BEEF-vdW run on Hf6CoPd2 (Amm2), (010) surface, 6.9 Å thick film (remark: doubtful: it includes the strain energy of another functional's geometry) finished: specific surface energy = 1.6 J m⁻²
r²SCAN+D3(BJ) run on V2Pt3Se5Te5 (P1), neutral Pt interstitial, 30-atom cell finished: density of states within about 0.4 eV of the Fermi energy = 0.329 states/eV per atom, electron spin polarization in an energy window around EF = 28.96 %, net magnetic moment of the simulation cell (spin only) = 5.93 Bohr magnetons, highest spin moment of any atom = 1.632 Bohr magnetons
HSE06 run on CsTe (Pbam), Bi_Te defect, sublattice concentration 1/16 finished: calculated largest eigenvalue gap in the neighborhood of the Fermi level = 0.834 eV, calculated HOMO-LUMO gap = 0.834 eV, net magnetic moment of the simulation cell (spin only) = 1 Bohr magnetons, highest spin moment of any atom = 0.303 Bohr magnetons
PBEsol run on Rh4Sn5 (Fmmm) finished: density of states within about 0.4 eV of the Fermi energy = 0.422 states/eV per atom
HSE06+D3(BJ) run on Ga3SeS2 (Cm), atomically thin sheet, thickness 1 layer finished: electron effective mass = 0.20 m_e
HSE06 run on Ca3Ga4Si2 (C2/m), (110) surface, 7.8 Å film finished: calculated Eg = 0.0 eV
PBEsol run on BaOsF6 (R-3), (11-20) surface, 3.7 Å thick film finished: highest spin moment of any atom = 1.121 Bohr magnetons
LDA run on CaCu2Ge (P63/mmc), (10-10) surface, 3.6 Å film (remark: doubtful: it includes the strain energy of another functional's geometry) finished: specific surface energy = 1.4 J m⁻²
optB88-vdW run on Rh2ZnPdBi8 (I4/mmm) finished: ΔHf = 0.0 eV/atom
r2SCAN run on monoclinic Pt3Si finished: density of states within about 0.4 eV of the Fermi energy = 0.309 states/eV per atom
PBEsol run on GaAl6P6As (R3m), F_i^× defect, 42-atom cell, μi = μi(pure element) finished: formation enthalpy = -2.1 eV
SevenNet-0 (machine-learned potential) run on ZrIrCo4 (F-43m), Co_Ir^× defect, 24-atom cell, μi = μi(pure element) finished: formation enthalpy = 1.0 eV
HSE06 run on La2Ir3CuP4 (P-4m2), Vac_La^× defect, 30-atom host supercell finished: density of states within about 0.4 eV of the Fermi energy = 0.357 states/eV per atom
LDA (VWN) run on Y2Zr2N3 (C2/m), (001) surface, 5.5 Å thick film (remark: doubtful: it includes the strain energy of another functional's geometry) finished: specific surface energy = 2.0 J m⁻²
r2SCAN run on CuNbO3 (P-1), (010) surface, 13.5 Å thick film finished: conduction band minimum below the vacuum level = 4.0 eV
r²SCAN+SOC run on La2PdIn2 (C2/m), (010) surface, 4.0 Å thick film finished: specific surface energy = 0.9 J m⁻²